Simulation summary

one-shot HSE06 on r2SCAN+rVV10 orbitals and geometries run on a free-standing (001) film of 6 cation layers cut from monoclinic (P21/c) HfO2, 2×1 cell, bare, doped with 1 N for O and 1 F for O per 53 Å² cell, dopants in the outermost cation layer (remark: not checked against measurements) finished: ΔE_sol for host + HF + NH3 → N-doped host + H2O = 0.905 eV per N